First-principles data

Formula & Space group & Case & Method & E_vac − E_CBM [eV] \\
\hline
SrNa₂O₂(112̄0) & P3̄m1 & 11.2 Å thick layer & DFT-PBEsol & 1.7 \\